Crystal  Method  Specific interfacial energy [J/m2]
6H-SiC (000-1)–NbZn3 interface  DFT (r2SCAN)  1.69
SiGe (100)–YAs interface  DFT (r2SCAN)  1.02
c-BN (001)–PtZn interface  DFT (r2SCAN)  4.86
LaGe on Si(110)  DFT (r2SCAN)  0.41
Ti on AlAs(001)  DFT (r2SCAN)  -0.24
YAu on Ge(111)  DFT (r2SCAN)  -0.06
SiGe (110)–ErAu interface  DFT (r2SCAN)  0.32
TaB on 3C-SiC(001)  DFT (r2SCAN)  2.73
Tm on Ga2AsSb(001)  DFT (r2SCAN)  -3.20
NiSi2 on Si(001), with segregated Sn  DFT (r2SCAN)  0.66
InGaP2 (001)–AuCu interface  DFT (r2SCAN)  0.64
6H-SiC (0001)–TaV2 interface  DFT (r2SCAN)  0.37
Si (110)–NiSi interface, with interfacial Be  DFT (r2SCAN)  1.26
6H-SiC (000-1)–SnP3 interface  DFT (r2SCAN)  1.61
Si (100)–HfSi2 interface, with interfacial Y  DFT (r2SCAN)  0.51
AlN (0001)–HfNi2Si2 interface  DFT (r2SCAN)  2.12
SrSi on Si(001), with segregated Bi  DFT (r2SCAN)  0.41
AlN (0001)–TaRu interface  DFT (r2SCAN)  2.03
CdZnTe2 (001)–Rh2Si interface  DFT (r2SCAN)  1.19
diamond (111)–Ti3Ga interface  DFT (r2SCAN)  2.19
Sr on Ga2AsSb(001)  DFT (r2SCAN)  -2.66
4H-SiC (000-1)–W interface  DFT (r2SCAN)  2.42
Si (100)–V3Sn interface  DFT (r2SCAN)  0.98
GaAs (100)–Zr2Si interface  DFT (r2SCAN)  0.21